AlB₂N₃ in Fmm2; PBE+rVV10L; calculated bandgap 2.2 eV
W₃Ag in R3̄m; MACE-MPA-0 (machine-learned potential); lowest q = 0 optical phonon frequency ν_opt (minus sign if imaginary) -29.49 cm⁻¹
Mg₂SiGeO₆ in R3, (0001) biaxial strain, ε_∥ = +1.5%, ε_⊥ = 0; MACE-MPA-0+D3(BJ) (machine-learned potential); strain energy per atom 6.653 meV atom⁻¹; average of the two in-plane principal stresses (tension taken as positive) 7.395 GPa
AlAg in R3̄m; DFT (r2SCAN); density of electronic states g(E) within roughly 0.2 eV on either side of the Fermi level 0.294 states/eV per atom; average Fermi velocity 10.47 10⁵ m/s
FePdB₂ in Amm2, (001) biaxial strain, ε_∥ = +2.4%, ε_⊥ = 0; PET-OMat-S (machine-learned potential); strain energy per atom 14.75 meV atom⁻¹; average of the two in-plane principal stresses (tension taken as positive) 9.738 GPa
Ti₄MoCN₄ in R3m; PET-OMat-S (machine-learned potential); bulk modulus B_0 273 GPa
GdIrC₄ in Pbam; PBE+U; unit-cell edge length a 8.247 Å; b-axis length 11.91 Å; c 3.347 Å
SnWS₂Se₂ in P2/m; MS2; density of electronic states g(E) within roughly 0.2 eV on either side of the Fermi level 0.388 states/eV per atom
As₂AlB₃N₆ in P3m1, P = 8 GPa; DFT (LDA); density of electronic states g(E) within roughly 0.4 eV on either side of the Fermi level 0.179 states/eV per atom
ordered Hg₀.₅Zn₀.₅Te in P4̄m2, uniaxial strain ε = -2.25% along [110]; Stillinger-Weber (force field); lowest q = 0 optical phonon frequency ν_opt (minus sign if imaginary) 63.32 cm⁻¹
HfWO4 in Pmn21, +2.4% biaxial strain in the (001) plane, other dimensions held; DFT-PBE; mean NN distance 2.047 Å; minimum first-shell distance around Hf 2.076 Å; maximum first-shell Hf–neighbour separation r_max 2.187 Å
TiSn₃S₆Se₂ in Cm; GLLB-SC; directionally averaged hole effective mass (harmonic mean) 0.719 m_0